First-principles data

- Al₂C₄W₃Zr₃ (P3̄m1, No. 164), neutral Al_{C} center (site 1 of 2), 48-atom simulation cell, with respect to the elemental phases: r²SCAN formation energy 5.31 eV
- AgMnO₄ (P2₁/c, No. 14), (010) face, 4.2 Å thick film: r2SCAN+rVV10 calculated band gap 1.42 eV